{"formula": "SnZn2SiP4", "sg": "I-4", "xc": "G0W0 with spin-orbit coupling", "theoretical band gap [eV]": 2.04}
{"formula": "Sc2TeO6", "sg": "P42/mnm", "xc": "TASK", "theoretical band gap [eV]": 3.70}